Computed values

Crystal	Space group	System	lab value	Theory	Result
Mg2OSe	P4/nmm, No. 129	-	-	HSE06 hybrid DFT	calculated least direct gap 3.87 eV
InAsSe	Pnma, No. 62	-	-	r2SCANh	calculated least direct gap 1.41 eV; calculated band gap with spin-orbit coupling 1.40 eV; density 5.24 g/cm³; energy above competing phases 48 meV/atom
YCo3Ga2	P6/mmm	(10-10) surface	-	r2SCAN meta-GGA	adsorption energy of H by r2SCAN -1.05 eV; adsorption energy of CH3 by r2SCAN -0.20 eV; adsorption energy of H less that of CH3 by r2SCAN -0.85 eV
orthorhombic Zr3N4	-	-	Zr3N4 (phase not stated): density = 5.9 g/cm³	r2SCAN meta-GGA	density 6.30 g/cm³; energy above competing phases -28 meV/atom; cohesive energy 6.98 eV/atom